sX-LDA gives rhombohedral Ag2Cr3TaS8 (R-3m) (spins parallel) a largest spin moment on one atom of 3.461 μB.